Crystal & Symmetry & Case & Method & Remark & Result & experimental value \\
\hline
HfZrWN3 & Imm2 & (010) surface, 8.9 Å film & PBE & - & work function φ 2.59 eV & - \\
Cs$_4$NaAgTa$_2$S$_8$ & F222 & - & PBE & - & V/N 35.2 Å³ per atom & - \\
HfSSe & P3m1 & Bi substituting for Se, 11.1% Bi & WC & doubtful & net μ$_{spin}$ per cell 0.091 Bohr magnetons; maximum site-projected spin moment 0.021 Bohr magnetons & - \\
SnPb2S3 & Immm & (010) surface, 8.8 Å film & HSEsol & - & electron affinity 3.44 eV & - \\
ZrVP & Pnma & (001) face, 15.6 Å slab & PBEsol & - & specific surface energy 2.52 J/m^2 & - \\
PbCdSe2 & R-3m & - & RPBE & - & average electron effective mass 0.20 m_0 & - \\
rutile-type iron difluoride & - & - & PBEsol & - & cell length a 4.650 Å; unit cell dimension c 3.321 Å & a = 4.7, c = 3.31 Å (rutile) \\
CdZnPF & P$\bar{6}$m2 & (11$\bar{2}$0) face, 6.1 Å slab & revPBE & - & electron affinity 4.02 eV & - \\
cobalt difluoride & P4$_2$/mnm & Fe substitutional on Co (FeCo), (001)-oriented, in-plane biaxial strain of -1.6%, 1 of 8 sites doped & PBEsol & - & cell length a 4.542 Å; unit cell dimension c 3.250 Å; average bond length at the dopant site (6 nearest neighbors) 2.015 Å; volume change per atom 0.412 % & - \\
CsLiTeO$_4$ & I$\bar{4}$ & - & SevenNet-0+D3(BJ) (machine-learned potential) & - & V/N 20.5 Å³ per atom & - \\
Ga$_6$P$_3$Sb$_2$As & Pm & - & r²SCAN & - & mean nearest-neighbour (NN) distance of arsenic for a coordination number of 4 2.491 Å; mean nearest-neighbour (NN) distance of antimony for a coordination number of 4 2.588 Å & - \\
In$_2$GaAlN$_4$ & I$\bar{4}$ & neutral Al vacancy (VAl), 32 atoms/cell & PBEsol & - & net μ$_{spin}$ per cell 3 Bohr magnetons; maximum site-projected spin moment 0.444 Bohr magnetons & - \\